Simulation summary

## SnAg₂SiTe₄ (No. 1), uniaxial [010] strain of +1.5%
HSE06 hybrid DFT results
calculated minimum direct band gap: 0.771 eV

## C₁₀H₁₂N₂ (No. 14), at a pressure of 2 GPa
HSE06+D3(BJ) results
calculated minimum direct band gap: 4.839 eV
hole effective mass (harmonic mean over directions): 1.463 m_e

## ZnCdBeSe₃ (No. 44), uniaxially strained by -3.6% along [010], zero transverse strain
DD-r2SCANH results
calculated minimum direct band gap: 2.679 eV

## SnMg₃Se₂Te₂ (No. 160), ε_biax = -2.4% in the (11-20) plane
DFT (PBEsol) results
remark: doubtful: the gap is so narrow that the bands may be crossed or inverted
calculated minimum direct band gap: 1.066 eV

## GaBN₂ (No. 156), ε_biax = +1% in the (0001) plane
DSH results
calculated minimum direct band gap: 5.246 eV

## Cs₃AsO₂S₂ (No. 44)
DSH results
calculated minimum direct band gap: 5.622 eV

## Ga₂AlCu₄BS₈ (No. 5)
HSE06 hybrid DFT results
calculated minimum direct band gap: 2.792 eV

## HgNa₂SiSSe₃ (No. 8), cell parameters taken from Ag₂HgSiSSe₃
r2SCAN meta-GGA results
calculated minimum direct band gap: 1.581 eV

## Cd₄Pb₄Se₂Te₃S₃ (No. 6)
HSE06 hybrid DFT results
remark: doubtful: the cells may differ in a second way, such as a distortion that only some of them made, so their differences needn't come from the stated change
calculated minimum direct band gap: 1.306 eV

## GaBSi4As2 (I-4), on the lattice of GaBSi4P2
HSE06 hybrid DFT results
calculated minimum direct band gap: 0.520 eV

## C₂H₆N₄O₂ (No. 14)
RS-DDH results
calculated minimum direct band gap: 6.116 eV

## dimorphite (As₄S₃), at a pressure of 1.5 GPa
HSE06+D3 results
calculated minimum direct band gap: 2.578 eV